DFT results

crystal  symmetry  method  result
ZnCdNa2F6  Fm-3m  PET-MAD-S 1.6 (machine-learned potential)  atomic volume 14.4 Å³/atom
Ag2KAsCl6  R-3  PET-MAD-S 1.6 (machine-learned potential)  Hill-averaged shear modulus G_H 6.75 GPa; modulus of elasticity (Hill average) 17.82 GPa; Poisson's ratio from the Hill-averaged bulk and shear moduli 0.321; v_L (polycrystal) 2.857 km/s; polycrystalline shear wave velocity 1.468 km/s; θ_D from the mean sound velocity 159.8 K